Computed values

Compound	Symmetry	Functional	Formation enthalpy [eV/atom]
MgNi2F6	P42/mnm, no. 136	r2SCAN+rVV10	-2.80